Computed values

| Formula | Symmetry | System | Functional | Remark | ¹⁷⁷Hf principal hyperfine coupling constant (smallest in magnitude) [MHz] | Intermediate-magnitude principal value of the ¹⁷⁷Hf hyperfine tensor [MHz] | ¹⁷⁷Hf A-tensor eigenvalue of largest magnitude [MHz] |
|---|---|---|---|---|---|---|---|
| monoclinic HfO<sub>2</sub> | P2<sub>1</sub>/c | iron interstitial, charge +1, spin 3/2, about Ci symmetry, nucleus: Hf with 7 O at 2.08 to 2.26 Å and 1 Fe at 2.48 Å, 2.48 Å from the atom with the most spin, mean of 2 alike | HSE06 | hardly checked against measurements for such a metal; the isotropic part lacks core polarization | -5.40 | -5.79 | -7.18 |